PET-OMAD-S (machine-learned potential) run on CN₃Nb₄ (space group R3̄m, #166) finished: B0 = 285 GPa
r²SCAN run on Mo2S3Se, sheet, -2.4% biaxial strain in its plane (remark: doubtful) finished: electron affinity = 4.19 eV
r²SCAN run on Fe₃Mn (space group P4/mmm, #123) finished: net magnetic moment μ = 2.91 Bohr magnetons per atom
GGA-PBE run on Ga2SeTe2, sheet, on the lattice of Sb2SeTe2 finished: average nearest-neighbor distance ⟨dNN⟩ = 2.798 Å, thickness excluding van der Waals radii = 6.217 Å, average nearest-neighbor distance at the 6-coordinate Ga site = 2.905 Å
GGA-PBE run on N₄Si₂Zr (space group Pm, #6), uniaxially strained by +2% along [100] finished: lattice constant a = 8.014 Å, b lattice parameter = 3.083 Å, c = 7.847 Å, crystal density = 3.838 g/cc, average nearest-neighbor distance ⟨dNN⟩ = 1.804 Å, shortest Si–neighbor distance in the first coordination shell = 1.707 Å
r²SCAN run on WO₃ (tungsten trioxide) (space group Cmcm, #63) finished: lattice constant a = 5.468 Å, b lattice parameter = 5.495 Å, c = 7.480 Å, crystal density = 6.851 g/cc, average nearest-neighbor distance ⟨dNN⟩ = 1.811 Å [measured: WO3 (P21/c): density 7.16 g/cm³ (crystalline, approximate)]
GGA-PBE run on Fe6CoPt (space group P4/mmm), -3.6% uniaxial strain along [110] finished: lattice constant a = 4.062 Å, c = 5.923 Å, crystal density = 10.02 g/cc, average nearest-neighbor distance ⟨dNN⟩ = 2.490 Å, shortest Co–neighbor distance in the first coordination shell = 2.467 Å, longest center-to-vertex distance in the Co coordination polyhedron = 2.467 Å
GGA-PBE run on CoCr₂Pb (space group Fm3̄m, #225) finished: net magnetic moment μ = 2.00 Bohr magnetons per atom
DFT-LDA run on Fe₆Ga₆Hf (space group Immm, #71), +3% (001) biaxial strain finished: net magnetic moment μ = 0.75 Bohr magnetons per atom
GGA-PBEsol run on ordered PbZr₀.₅Hf₀.₅O₃ (space group Pmm2, #25), +1% (001) biaxial strain finished: V/N = 14.4 Å³/atom
vdW-DF2 run on In4PAs2Sb (space group Amm2) finished: V/N = 33.8 Å³/atom
MACE-MPA-0 (machine-learned potential) run on Al₄NbSb₄Sc₂V (space group C222, #21), -1.6% (010) biaxial strain finished: V/N = 19.3 Å³/atom
GGA-PBEsol run on Co₂Fe₃Ni (space group P4/mmm, #123) finished: V/N = 11.0 Å³/atom
PET-MAD-S 1.6 (machine-learned potential) run on ordered Sc₀.₅In₀.₅N (space group P4/mmm, #123), uniaxially strained by -0.5% along [110] finished: total energy per atom referenced to zero strain = 0.271 meV per atom, axial stress under uniaxial loading (tensile positive) = -1.419 GPa
PET-OMAD-S (machine-learned potential) run on BiO₃Sr (space group P2₁/c, #14), +1.5% (001) biaxial strain finished: total energy per atom referenced to zero strain = 4.770 meV per atom, avg. in-plane stress (+ = tension) = 3.303 GPa
GGA-PBEsol run on CuMn₂S₄ (space group Fd3̄m, #227), P = 1.5 GPa finished: V/N = 15.5 Å³/atom